## rock-salt HfC
PW91 results
calculated band gap: 0.00 eV

## orthorhombic TiTaMo₂ in Imm2
EAM (force field) results
bulk modulus: 191 GPa

## NaLiS2 in P63/mmc, +3% biaxial strain in the (0001) plane, other dimensions held
PBEsol results
hole mass (harmonic mean over directions): 0.754 m_e
energy relative to the unstrained cell: 7.963 meV/atom
mean in-plane stress, positive in tension: 2.197 GPa

## PtSeTe, 2D sheet
PW91 results
remark: doubtful
ionization potential: 5.63 eV

## triclinic ordered Hf₀.₂₅Zr₀.₇₅O₂ in P1, -1.5% biaxial strain in the (001) plane
PBE results
calculated smallest direct gap: 3.845 eV

## rhombohedral LiBiO₃ in R-3c
PBE results
calculated band gap: 0.75 eV
experiment: LiBiO3 (Pccn): optical gap 1.8 eV (diffuse reflectance)

## bcc Ni
PET-OMat-S (machine-learned potential) results
energy relative to the fcc structure: 90.22 meV/atom

## trigonal NbWSSe₃ in P3m1, -1% biaxial strain in the (0001) plane
PBE+D3(BJ) results
strain normal to the (0001) plane: 0.355 %

## tetragonal Cu₃Ni in I4/mmm, +2% uniaxial strain along [100], other dimensions held
PBEsol results
mean Fermi velocity: 5.517 10⁵ m/s
energy relative to the unstrained cell: 2.843 meV/atom
uniaxial stress, positive in tension: 4.438 GPa

## 4H-SiC, started as P63mc
GFN1-xTB (tight binding) results
energy relative to the R3m structure: 8.11 meV/atom

## tetragonal CoNi₃CuAl₅ in P4mm
SevenNet-0 (machine-learned potential) results
volume: 12.3 Å³/atom

## InGa2P3 in Cc
LDA results
formation energy: -0.34 eV/atom

## orthorhombic Pb₂SnTiO₆ in Pmm2
r2SCAN results
electron effective mass: 0.80 m_e

## orthorhombic Cu₃In₅Sn₃Sb in Amm2
LDA results
calculated band gap: 0.00 eV

## Sr2HfSnO6 in Fm-3m
r2SCAN results
calculated band gap: 4.87 eV

## trigonal In₃Te₂S in P-3m1
SevenNet-l3i5 (machine-learned potential) results
formation energy: -0.33 eV/atom

## monoclinic CdSnSi₂O₆ in C2/c, -2.4% biaxial strain in the (001) plane
SevenNet-l3i5 (machine-learned potential) results
volume: 12.9 Å³/atom

## monoclinic Li₄Mn₃AlO₈ in C2
PBE+U results
volume: 9.2 Å³/atom

## W2S3Se in Pmc21
PET-OMAD-S+D3(BJ) (machine-learned potential) results
formation energy: -0.91 eV/atom

## SnO2, sheet
PBE results
ionization potential: 8.33 eV

## trigonal Si₃C in P3m1
LDA results
formation energy: 0.29 eV/atom

## rhombohedral KLaO₂ in R-3m
PBE results
formation energy: -2.67 eV/atom

## orthorhombic CoVSe₄ in Cmmm, at 5 GPa
PET-MAD-S 1.6 (machine-learned potential) results
volume: 18.2 Å³/atom

## cubic PdSe in Fm-3m
PBE results
remark: doubtful: it includes the strain energy of another functional's geometry
energy relative to the P42/m structure: 99.39 meV/atom

## monoclinic Pt₃Cu₅ in P2/m
SevenNet-0 (machine-learned potential) results
lowest optical phonon at the zone centre (negative if imaginary): 37.69 cm⁻¹

## Sn5ZnO6 in Pmm2, -2% uniaxial strain along [010]
GLLB-SC results
calculated smallest direct gap: 1.759 eV

## 2H-MoSe₂
rev-vdW-DF2 results
density: 6.863 g/cm³
mean distance to the nearest neighbour: 2.533 Å
lattice constant a: 3.299 Å
lattice constant c: 13.04 Å
mean distance from the Se site to its 3 nearest neighbours: 2.533 Å
experiment: density 6.9 g/cm³ (hexagonal, 298 K), a = 3.288 Å (2H)

## In2O3 in Pbcn, +1% biaxial strain in the (001) plane
LDA results
remark: doubtful
hole mass (harmonic mean over directions): 2.227 m_e

## trigonal Sr₃CoV₂O₉ in P-3m1
r2SCAN results
largest spin moment on one atom: 2.690 μB

## tetragonal LiO₄I in I4₁/a
r2SCAN results
calculated smallest direct gap: 2.498 eV

## trigonal LiBaGaF₆ in P-31c, +0.5% uniaxial strain along [0001]
SevenNet-0+D3(BJ) (machine-learned potential) results
volume: 14.9 Å³/atom

## In5GaN6 in P3m1, -2% uniaxial strain along [11-20]
GFN1-xTB (tight binding) results
volume: 16.4 Å³/atom